B2 CoAl (Pm-3m), -1% isotropic strain within the (001) plane by GGA-PBE (remark: without LO-TO splitting) -> maximum zone-center phonon frequency (no LO-TO splitting) 335 cm-1
Sb2Se2Te (R3m), +2% isotropic strain within the (0001) plane by PET-OMat-S+D3(BJ) (machine-learned potential) -> E_strain 4.056 meV atom⁻¹, mean biaxial stress (tension positive) 1.097 GPa
VWN2Se2 (P4/mmm), +3% biaxial strain parallel to (001), zero out-of-plane strain by r2SCAN+rVV10 (remark: doubtful: the average over energy may be far from the value at the Fermi level itself, and can even change the other way) -> electronic DOS in a window of about ±0.2 eV centered on the Fermi energy 0.408 states/eV per atom, spin polarisation in the vicinity of the Fermi level 8.75 %
HfSiTe, sheet by GGA-PBEsol -> frequency of the lowest Γ-point optical mode (negative values denote imaginary frequencies) 59.68 cm-1
Pd3Ni3GeSi2 (P-6), +2.4% isotropic strain within the (0001) plane by WC -> electronic DOS in a window of about ±0.2 eV centered on the Fermi energy 0.242 states/eV per atom
LuTbCr4 (F-43m) by GGA-PBEsol -> magnetic moment per atom 1.14 μ_B/atom
LaBN2 (P-1), -3% isotropic strain within the (010) plane by GGA-PBEsol -> hole effective mass (harmonic mean over directions) 1.523 m_0, E_strain 18.93 meV atom⁻¹, mean biaxial stress (tension positive) -8.260 GPa
Nb2Co3Ga (P63/mmc) by GGA-PBE -> highest spin moment of any atom 0.000 μ_B